r2SCAN+SOC predicts that MgOs2Ti (space group Cmmm) has a density of electronic states g(E) within roughly 0.4 eV on either side of the Fermi level of 0.845 states/eV per atom.